DFT results

Calculations on rutile TiO2 with 2 Ga for Ti and 1 O vacancy in 8 formula units (lowest arrangement found, (101) film clamped to the lattice of SnO2, space group P1, the ideal rutile cell's axes, single domain at 0 K and fixed strain) with DFT-LDA (remark: the same calculation in r2SCAN+rVV10 missed its lab check; for one orientation of the dopants; the cell is polar, so this may be a frozen ferroelectric's response; undoped rutile TiO2 comes out much too soft) yield a smallest principal value of the zero-frequency dielectric tensor of 51.9, a middle eigenvalue of the static dielectric tensor of 66.6 and a max. principal static k-value of 98.0.
Calculations on the gas-phase electron-impact dissociative ionization Li(O2CH) + e⁻ → Li⁺ + O2CH + 2e⁻ with B2GP-PLYP-D3(BJ)//ωB97X-D3(BJ) (remark: not checked against measurements) yield a thermochemical onset at 0 K of 10.89 eV.
Calculations on Ru(tmm)(CO)3 adsorbed on Ru(0001) precovered with 3.8 NH per nm² (1.59 nm² cell, tmm: trimethylenemethane) with rev-vdW-DF2 (remark: an adsorbed state may be short-lived) yield a shortest adsorbate-surface Ru-Ru bond length of 2.71 Å, a d_min(C–Ru), adsorbate C to surface Ru of 2.08 Å, a d_min(O–Ru), adsorbate O to surface Ru of 2.20 Å, a longest Ru-C bond length in the adsorbate of 2.27 Å, a d_max(C-C) within the adsorbate of 1.48 Å and a longest C-O bond length in the adsorbate of 1.25 Å.
Calculations on the gas-phase protolysis transition state [PtCl2(CO)2···CH3CH(CH3)OH]‡ leading to Pt(CH3CH(CH3)O)Cl(CO)2 + HCl (singlet pathway, elementary step 1 of 2) with ωB97X-D3(BJ) yield a H–Cl distance (bond formed in the reaction) of 2.03 Å and a MBO of the H–Cl bond that forms in the reaction of 0.17.
With rev-vdW-DF2, we obtain for a single-atom Au adsorbate on the Se face of unsupported Janus 2H WSSe monolayer (remark: its spin or shape changed in this method; not checked against measurements) a neutral-state formation energy with face-centred cubic gold as the reference phase of 2.53 eV.
With HSE06-D3(BJ)//r²SCAN+rVV10, we obtain for the reaction O-H* + Ru(tmm)(CO)3 → O-Ru(CO)3(tmm·H)* (Ru(tmm)(CO)3 = tricarbonyl(trimethylenemethane)ruthenium) at a full inhibitor layer of tris(dimethylamino)(methyl)silane (bound by SiMe(NMe2)3 + H* → SiC5H15N2* + C2H7N; 1.4 per nm²) on amorphous SiO2 with 4.1 OH per nm² (1.45 nm² cell) (remark: not checked against measurements; one patch of a glass that a learned potential made; the slab has a lower form) a reaction energy from the separated reactants to the adsorbed products of -0.12 eV.
Calculations on P on O's site in β-Ga2O3 (C2/m) (charge 0, spin 1/2, on the O site with 3 Ga at a mean 1.91 Å, about Cs symmetry, nucleus: O with 4 Ga at 1.85 to 2.18 Å, 2.89 Å from the atom with the most spin) with DD-PBE0 on HSE06 geometries (remark: this charge is never the stable one) yield a Fermi contact hyperfine coupling a_iso of ¹⁷O of -15.5 MHz, an A_dip(¹⁷O) (A∥ = A_iso + 2A_dip) of -3.70 MHz, a ¹⁷O quadrupolar coupling constant C_Q of -2.38 MHz and an integrated spin magnetization in the atom's Voronoi volume of 0.021 electrons.
Calculations on a single F atom inserted into amorphous Ti37Al27C36 (in one cell, at the highest saddle of the easiest endless path, with nearby atoms Al 1.78, Ti 2.06, Al 2.21 Å away, without zero-point energy) with PBEsol on rescaled r²SCAN geometries (remark: not checked against measurements; the glass itself settled at a site, which makes this unsure; a site's energy may be too low, if the glass itself settled; a most stable site has a host atom moved to another place, and a lower one may have been missed; for H in metallic glasses such barriers are mostly above the measured ones; a learned potential made the glass) yield an E_a,diff of 0.84 eV.
With HSE06 on r²SCAN+rVV10 geometries, we obtain for tetragonal P42/nmc HfO2 with Si substituting 6.25% of the cations (fully relaxed, single Hf30Si2O64 SQS) (remark: the same calculation in r2SCAN+rVV10 missed its lab check; the tetragonal cell is distorted, and is tetragonal only on average) an energy referenced to the polar Pca21 structure of -14.2 meV per formula unit.
With B2GP-PLYP-D3(BJ)//ωB97X-D3(BJ), we obtain for gaseous Lu(OH) (name: hydroxolutetium) (remark: not checked against measurements) a vertical IP of 6.59 eV and an adiabatic IE of 6.57 eV.
Calculations on Si_S in wurtzite cadmium(II) sulfide (P63mc) with r²SCAN+rVV10 with HSE06 band edges (remark: an unsure finite-size correction) yield a (4+/2+) CTL above the VBM of 0.64 eV and a (4+/2+) CTL below the CBM of 1.59 eV.
Calculations on an inhibitor layer of butylamine (bound by BuNH2 → C4H10N* + ½ H2) on clean (110) surface of tungsten (A = 1.48 nm², θ = 0.7 molecules nm⁻²) with r²SCAN+rVV10 (remark: this form may be reached only by further steps) yield an A_vdW/A_surface, with A_vdW the area covered by the molecules' van der Waals spheres of 0.20, a maximum pinhole diameter of 9.1 Å and a mean molecular height above the surface, measured to the topmost atom of 5.2 Å.
With PBE0-D3(BJ), we obtain for the gas-phase reaction GeF3Cl → GeF2Cl + F a bond dissociation enthalpy at 298 K of 493.5 kJ/mol and a molar reaction entropy Δ_rS_m at 298 K and 1 bar of 154 J/(mol K).
With transition-state theory on r²SCAN+rVV10, we obtain for the reaction N-H* + ZrCl4 → N-ZrCl3* + HCl (first ligand exchange) on β-Si3N4(0001) with 6.0 NH2 and 6.0 NH per nm² (1.50 nm² cell) (remark: this method missed its lab check on barriers; a higher saddle may lie on the way; the products lie above the transition state) a log10 of the rate in s⁻¹ per unoccupied site for gas-phase reactant at 1 Torr crossing the barrier at 400 °C of 4.1.
With r²SCAN+rVV10, we obtain for w-Al0.67Sc0.33N:(Be,O) with Be substituting 2.08% of cations and O substituting 2.08% of anions (unstressed, one Al31Sc16BeN47O SQS, uniform polarity inversion across the flat-layer hexagonal state) (remark: this method missed its lab check; real films switch at far lower fields) an intrinsic coercive field for forward switching, from the steepest slope of the energy path of 12.1 MV/cm and a homogeneous-switching coercive field from the path's steepest slope, backward of 13.0 MV/cm.
With ωB97M-V//r²SCAN+rVV10, we obtain for CoCp2 adsorbed on fluorinated α-Al2O3(0001), with 15.3 bridging F per nm² (coverage 0.73 per nm², intact) (remark: not checked against measurements) an adsorption energy E_ads (negative = exothermic) of -0.45 eV.
With harmonic transition-state theory on r²SCAN+rVV10//rev-vdW-DF2, we obtain for dissociation of adsorbed TiF4 into TiF3* and F* on Si-terminated C54 TiSi2(111) (remark: the same calculation in rev-vdW-DF2 missed its lab check on barriers; an earlier saddle may be higher) a decadic logarithm of the forward rate coefficient in s⁻¹ at 200 °C of 9.9, a decadic logarithm of the forward rate coefficient in s⁻¹ at 300 °C of 10.1, a decadic logarithm of the forward rate coefficient in s⁻¹ at 400 °C of 10.3, a log10 of the reverse rate constant in s⁻¹ at 300 °C, per site at unit coverages of 8.6 and a reactive sticking coefficient at 300 °C (log10) of -2.6.
With r²SCAN with semicore states, we obtain for a Ga atom (bonded to 4 O at 1.80 to 1.86 Å) in amorphous InGaZnO4 of low density (5.53 g/cm³) (defect-free, quenched sample 1) (remark: such values missed their lab check; a learned potential made the glass) a ⁷¹Ga quadrupole coupling constant (C_Q) of -18.3 MHz.
Calculations on the transition state of the gas-phase abstraction SiCl4 + SiH3 → SiCl3 + SiH3Cl (doublet path) with ωB97X-D3(BJ) yield an imaginary frequency magnitude of 443 cm⁻¹, a Si-Si bond length for the extra bond linking the two reactants of 4.68 Å, a Mayer bond order for the extra Si-Si bond linking the two reactants of 0.15, a net Hirshfeld charge on the first reactant moiety of -0.09 e and an α minus β electron population on the first reactant's atoms of 0.56.
With r²SCAN + SOC + Boltzmann transport with a constant mean free path, we obtain for Hf2CuSb3 (P-4m2) (at the r2SCAN equilibrium geometry) (remark: not checked against measurements) an orbital magnetoresistance with the field perpendicular to the current (three-axis average, field × mean free path = 100 T nm) of 1.3 %, an orbital magnetoresistance with the field perpendicular to the current (three-axis average, field × mean free path = 1000 T nm) of 48 %, a longitudinal Lorentz-force magnetoresistance Δρ/ρ_0 (three-axis mean, B × mean free path = 100 T nm) of 0.32 % and a longitudinal Lorentz-force magnetoresistance Δρ/ρ_0 (three-axis mean, B × mean free path = 1000 T nm) of 5.0 %.
Calculations on a single C atom inserted into amorphous Ru50Ta50 (avg. across cells) with r²SCAN on a learned potential's geometries (remark: a learned potential made the glass; too high, as those sites weren't relaxed in DFT) yield a median energy of its other sites above the most stable of 1.42 eV.
With rev-vdW-DF2, we obtain for *H2O → *OH + *H on NbSi2(10-12) (Si-terminated) (remark: not checked against measurements) a ΔE_rxn (species adsorbed separately) of -1.24 eV.
With r²SCAN-D4/SMD//B3LYP-D4, we obtain for the aqueous cleavage of the Hf-O bond of Hf(OH)3-OY(OH)2(H2O) (a cluster model of doped or mixed HfO2) by F⁻ (microsolvated by 3 extra waters, 1 mol/L etchant, metal binds the entering ligand first) (remark: this method missed its lab check; the change with temperature is unreliable; the metal has fewer neighbors than in many solids, so may react far more easily than its film; the metal may hold too few waters; ωB97M-V's barriers on metals are below measured ones; forms with a further bridge, which can be much lower, were left out) a common logarithm of the transition-state theory (TST) rate per bond per second in 1 molar etchant at 80 °C of 5.2.
Calculations on the reaction Mo(CO)6 → Mo(CO)5* + CO* on Mo(110)-(2×1)-O (0.5 ML, threefold hollow sites) (1.12 nm² slab cell, gas phase at 10 Pa) with transition-state theory on rev-vdW-DF2//r²SCAN+rVV10 (remark: this method missed its lab check on sticking probabilities; no saddle was found) yield a log10 of the forward rate per site in s⁻¹ at 250 °C, ignoring the reverse reaction of 4.1.
Calculations on interstitial O in amorphous In-Zn oxide (In:Zn = 1:1) (at a site where it rests at charge 0 as a peroxide ion, with O bonded to Zn at 2.12 Å, In at 2.19 Å, and O bonded to In at 2.25 Å, In at 2.34 Å, In at 2.55 Å) with r2SCAN meta-GGA (remark: a learned potential made the glass; not checked against measurements, and a related check on crystals missed; a single hole may be bound too weakly; one site in one model; includes a lasting rearrangement of the glass) yield a correlation energy U including structural relaxation of -0.56 eV.
Calculations on the reaction cyclo[CCH(O)CHCHCH]* → CCHCHCHCHO* on Rh(211) with rev-vdW-DF2 (remark: this method missed its lab check) yield a forward barrier E_a,fwd, referenced to the adsorbed reactant of 0.81 eV.
Calculations on the aqueous cleavage of the Si-N bond of Si(NH2)2F-NHSiH3 (a cluster model of silicon nitride) by water (helped by F⁻) (3 further explicit waters, etchant at 1 mol/L, associative path) with ωB97M-V/SMD//B3LYP-D4 (remark: this method missed its lab check; probably overstates the barrier, as another protonated group would leave first; ωB97M-V's Si-N barriers are far below those from measured etch rates) yield a Gibbs free energy of activation ΔG‡ at 25 °C for the greatest climb from the reactants or any previously reached minimum of 69.4 kJ/mol and a common logarithm of the transition-state theory (TST) rate per bond per second in 1 molar etchant at 25 °C of 0.6.
With r²SCAN+rVV10, we obtain for ZB Al0.75Sc0.25N containing 4.17% boron (cation basis) (fully relaxed, single Al34Sc12B2N48 SQS) an effective number of nearest neighbors of Al of 4.0, a mean bond distance of Al to its bonded neighbours of 1.904 Å, an effective number of nearest neighbors of Sc of 4.0, a mean bond distance of Sc to its bonded neighbours of 2.063 Å, an effective number of nearest neighbors of B of 3.9 and a mean bond distance of B to its bonded neighbours of 1.668 Å.
Calculations on the gas-phase dissociative ionization e⁻ + InCl3(thf) → InCl2(thf) + Cl⁺ + 2 e⁻ (thf: tetrahydrofuran) with B2GP-PLYP-D3(BJ)//ωB97X-D3(BJ) (remark: not checked against measurements) yield a thermochemical onset at 0 K of 16.84 eV.
Calculations on the reaction H(g) + NH2* → NH* + H2(g) (abstraction by a radical) at a surface C atom on otherwise H-covered 4H-SiC(000-1) (a neighbouring C bears H, 0.98 nm² cell) with rev-vdW-DF2//r²SCAN+rVV10 (remark: not checked against measurements) yield an energy change on reactant adsorption (adsorbed minus separated) of -0.25 eV, an energy of reaction ΔE_r (reactants and products both separated) of -0.70 eV, a reaction energy ΔE_r before product desorption, referenced to the separated reactants of -0.78 eV and an energy required to desorb the gaseous product of 0.08 eV.
Calculations on a vacuum-separated Hf0.5Zr0.5O2 (100) slab containing 3 cation planes and constructed from the tetragonal structure (space group P42/nmc) (hkl relative to a 3.6 Å × 3.6 Å × 5.2 Å cell, alternating Hf and Zr cation planes, unpassivated) with LDA on r²SCAN+rVV10 geometries (remark: not checked against measurements) yield a relative energy of the parent bulk polymorph, referenced to bulk monoclinic P21/c of 84.5 meV per cation.
With DFT-LDA, we obtain for orthorhombic antipolar Hf0.5Zr0.5O2 (space group No. 61, Pbca) containing lanthanum on 12.5% and niobium on 12.5% of its cation sites (fully relaxed, single Hf12Zr12La4Nb4O64 SQS) (remark: not checked against measurements) an energy referenced to the polar Pca21 structure of -5.4 meV per formula unit.